Calculated properties

At the SCAN level, Ga4ZnMgSe6Te2 (C2) (remark: doubtful: it includes the strain energy of another functional's geometry) shows an E_mix (ref. MgGa2Se3Te and ZnGa2Se3Te, both C2) of 18.82 meV/atom.